DFT results

Task: estimate the PBE result for Pb₂InNbO₆ [P4/mmm, No. 123].
Answer: calculated min. direct gap 1.754 eV

Task: estimate the PBE result for rock-salt LiCl [Fm-3m].
Answer: static ε_r 15.4
When it is measured, the static permittivity is 11.05 (NaCl type).

Q: What does LDA give for InGaSe₂ [P3m1, No. 156]?
A: The V/N is 25.5 Å3/atom.

Task: estimate the PBE result for TaNb₂CN₂ [P3m1, No. 156] (+1.5% biaxial strain in the (0001) plane, other dimensions held).
Answer: density of states N(E) averaged over approximately E_F ± 0.2 eV 0.414 states/eV per atom

Task: estimate the PBE result for CrTiCN [P4/mmm, No. 123].
Answer: net magnetization 0.37 μ_B/atom

Task: estimate the PBEsol result for KNaI2 [R-3m].
Answer: incompressibility 14 GPa

Task: estimate the optB88-vdW result for TiPtSi₂ [Pmn2₁, No. 31] (+0.75% biaxial strain in the (001) plane).
Answer: density of states N(E) averaged over approximately E_F ± 0.2 eV 0.434 states/eV per atom

Task: estimate the PBE result for half-Heusler HfNiSi (at 8 GPa).
Answer: calculated min. direct gap 1.102 eV